PBEsol gives Cu self-diffusion along the Σ13 (320)[001] symmetric tilt grain boundary in fcc Cu (remark: the same calculation in r2SCAN missed its lab check) a formation energy of a Cu vacancy, E_f^vac of 0.23 eV and an E^f_SIA (Cu) of 0.29 eV.